With r2SCAN+rVV10, we obtain for CsTaSeF4 (space group Ama2) a ρ_calc of 4.89 g cm⁻³, an energy above the convex hull of competing phases of 96 meV atom⁻¹ and an atomisation energy per atom of 5.09 eV per atom.
With r2SCAN, we obtain for Li6NiZn2Si3 (space group I-4m2) a ρ_calc of 3.43 g cm⁻³, an energy above the convex hull of competing phases of 24 meV atom⁻¹, an atomisation energy per atom of 2.91 eV per atom and an electronic DOS g(E_F) of 0.21 per eV per atom.
With r2SCAN+rVV10, we obtain for Bi3SbBrCl3 (space group C2/m) a ρ_calc of 6.09 g cm⁻³ and an atomisation energy per atom of 2.70 eV per atom.
Calculations on AuGeP (space group Cc) with optB86b-vdW yield a ρ_calc of 8.32 g cm⁻³.
Calculations on NaCaBO3 (space group P6_3/m) with r2SCAN yield a ρ_calc of 2.67 g cm⁻³ and an atomisation energy per atom of 5.71 eV per atom.
With r2SCAN+rVV10, we obtain for MnCd2P2 (space group C2/m) a ρ_calc of 5.74 g cm⁻³, an energy above the convex hull of competing phases of 175 meV atom⁻¹ and an atomisation energy per atom of 2.76 eV per atom.
Calculations on La6Ge2I5Br2 (space group C2/m) with r2SCAN+rVV10 yield a ρ_calc of 5.32 g cm⁻³, an energy above the convex hull of competing phases of 25 meV atom⁻¹, an atomisation energy per atom of 4.52 eV per atom and an electronic DOS g(E_F) of 0.35 per eV per atom.
Calculations on LiGa2SbO6 (space group R3) with r2SCAN yield a ρ_calc of 6.00 g cm⁻³ and an atomisation energy per atom of 4.62 eV per atom.
Calculations on YMgCdIn (space group F-43m) with PBEsol yield a ρ_calc of 6.15 g cm⁻³ and an electronic DOS g(E_F) of 0.29 per eV per atom.
Calculations on K2Zn(CO3)2 (space group C2/m) with r2SCAN yield a ρ_calc of 3.32 g cm⁻³, an energy above the convex hull of competing phases of 11 meV atom⁻¹ and an atomisation energy per atom of 4.97 eV per atom.
Calculations on RbCd4As3 (space group P4/mmm) with r2SCAN+rVV10 yield a ρ_calc of 5.96 g cm⁻³ and an atomisation energy per atom of 2.24 eV per atom.
Calculations on MoSi (space group P2_13) with r2SCAN yield a ρ_calc of 7.19 g cm⁻³, an energy above the convex hull of competing phases of 107 meV atom⁻¹, an atomisation energy per atom of 5.47 eV per atom and an electronic DOS g(E_F) of 0.61 per eV per atom.
Calculations on Ba2WO5 (space group C2/m) (spin-restricted) with r2SCAN yield a ρ_calc of 7.29 g cm⁻³ and an atomisation energy per atom of 6.24 eV per atom.
Calculations on Cs2Y2W3O13 (space group Cmcm) (spin-restricted) with r2SCAN yield a ρ_calc of 4.93 g cm⁻³ and an atomisation energy per atom of 6.22 eV per atom.
Calculations on RaGaGe3H (space group R3m) with r2SCAN yield a ρ_calc of 6.22 g cm⁻³, an atomisation energy per atom of 3.31 eV per atom and an electronic DOS g(E_F) of 0.012 per eV per atom.
With r2SCAN+rVV10, we obtain for NbSeS3 (space group P1) a ρ_calc of 3.96 g cm⁻³, an energy above the convex hull of competing phases of 66 meV atom⁻¹ and an atomisation energy per atom of 4.45 eV per atom.
Calculations on boron disulfide (BS2) (space group Cm) with r2SCAN yield a ρ_calc of 1.82 g cm⁻³, an energy above the convex hull of competing phases of 28 meV atom⁻¹ and an atomisation energy per atom of 4.46 eV per atom. Experimentally, BS2 (phase not stated) has a density of 1.55 g/cm³ (298 K).
With r2SCAN, we obtain for ZrGa (space group I4_1/amd) a ρ_calc of 6.96 g cm⁻³, an energy above the convex hull of competing phases of -53 meV atom⁻¹, an atomisation energy per atom of 4.99 eV per atom and an electronic DOS g(E_F) of 0.47 per eV per atom.
With r2SCAN+rVV10, we obtain for PtCdSn (space group F-43m) a ρ_calc of 11.03 g cm⁻³, an energy above the convex hull of competing phases of 7 meV atom⁻¹, an atomisation energy per atom of 4.08 eV per atom and an electronic DOS g(E_F) of 0.38 per eV per atom.
With r2SCAN+rVV10, we obtain for RbKO (space group R-3m) a ρ_calc of 3.37 g cm⁻³, an energy above the convex hull of competing phases of 9 meV atom⁻¹ and an atomisation energy per atom of 2.70 eV per atom.
With r2SCAN, we obtain for O3-sodium titanium disulfide a ρ_calc of 3.05 g cm⁻³, an energy above the convex hull of competing phases of -39 meV atom⁻¹, an atomisation energy per atom of 4.52 eV per atom and an electronic DOS g(E_F) of 0.26 per eV per atom.
Calculations on Ca2SnS4 (space group Pnma) with r2SCAN+rVV10 yield a ρ_calc of 2.94 g cm⁻³, an energy above the convex hull of competing phases of 22 meV atom⁻¹ and an atomisation energy per atom of 4.51 eV per atom. Experimentally, it has a density of 2.9256 g/cm³ (orthorhombic, calculated from X-ray cell).
Calculations on SbAsO2F2 (space group P-1) with r2SCAN+D4 yield a ρ_calc of 4.76 g cm⁻³ and an energy above the convex hull of competing phases of 31 meV atom⁻¹.
With r2SCAN+rVV10, we obtain for InHfBr3F2 (space group Cm) a ρ_calc of 5.09 g cm⁻³, an energy above the convex hull of competing phases of 94 meV atom⁻¹ and an atomisation energy per atom of 4.40 eV per atom.